Zn3SeTe2 (Imm2)
functional: PET-OMat-S (machine-learned potential)
bulk modulus: 47 GPa